| compound | symmetry | functional | result |
|---|---|---|---|
| 1:2 ordered perovskite Ba3NiNb2O9 | - | r²SCAN+U | mean phonon frequency (Ba) 109 cm-1; mean phonon frequency (Ni) 202 cm-1; mean phonon frequency (Nb) 256 cm-1; mean phonon frequency (O) 394 cm-1 |
| PrB3O6 | C2/c, #15 | r2SCAN | mean phonon frequency (Pr) 144 cm-1; mean phonon frequency (B) 880 cm-1; mean phonon frequency (O) 538 cm-1 |
| InAlVF6 | P312, #149 | r²SCAN+U | mean phonon frequency (In) 52 cm-1; mean phonon frequency (Al) 450 cm-1; mean phonon frequency (V) 254 cm-1; mean phonon frequency (F) 311 cm-1 |
| rhombohedral BiAlO3 | - | r2SCAN | mean phonon frequency (Bi) 101 cm-1; mean phonon frequency (Al) 401 cm-1; mean phonon frequency (O) 431 cm-1 |
| BaAu2GeSe4 | I222, #23 | r²SCAN+rVV10 | mean phonon frequency (Ba) 67 cm-1; mean phonon frequency (Au) 73 cm-1; mean phonon frequency (Ge) 199 cm-1; mean phonon frequency (Se) 147 cm-1 |
| Rb2Zn3S4 | Ibam, #72 | r2SCAN | mean phonon frequency (Rb) 69 cm-1; mean phonon frequency (Zn) 144 cm-1; mean phonon frequency (S) 229 cm-1 |
| Ba2TbNbO6 | I4/m, #87 | r2SCAN | mean phonon frequency (Ba) 93 cm-1; mean phonon frequency (Tb) 150 cm-1; mean phonon frequency (Nb) 250 cm-1; mean phonon frequency (O) 358 cm-1 |
| Sc2Se3 | R-3m, #166 | r²SCAN+rVV10 | mean phonon frequency (Sc) 204 cm-1; mean phonon frequency (Se) 142 cm-1 |
| CrOF3 | P4_1, #76 | r²SCAN+U | mean phonon frequency (Cr) 381 cm-1; mean phonon frequency (O) 456 cm-1; mean phonon frequency (F) 326 cm-1 |
| orthorhombic HoAlO3 | - | r2SCAN | mean phonon frequency (Ho) 140 cm-1; mean phonon frequency (Al) 435 cm-1; mean phonon frequency (O) 478 cm-1 |
| C8H10BrNO | P-1, #2 | r²SCAN+rVV10 | mean phonon frequency (C) 855 cm-1; mean phonon frequency (H) 1665 cm-1; mean phonon frequency (O) 478 cm-1; mean phonon frequency (N) 726 cm-1; mean phonon frequency (Br) 76 cm-1 |
| ZnCrP2O7 | P-1 | r²SCAN+U | mean phonon frequency (Zn) 161 cm-1; mean phonon frequency (Cr) 225 cm-1; mean phonon frequency (P) 645 cm-1; mean phonon frequency (O) 523 cm-1 |